DFT results

gaseous RuO(N(CH3)2)F3 | ωB97M-V//ωB97X-D3(BJ) | 2S+1 (ground state): 1
gaseous WBr2⁺, cation of: tungsten dibromide | ωB97M-V//ωB97X-D3(BJ) | lowest-energy spin multiplicity: 4
gaseous PtCl2⁺, cation of: platinum dichloride | ωB97M-V//ωB97X-D3(BJ) | lowest-energy spin multiplicity: 4
gaseous PtI | ωB97M-V//PBE0-D3(BJ) (remark: spin-orbit coupling is treated only roughly; the program warned about an electronic state) | spin multiplicity 2S+1 of the electronic ground state: 2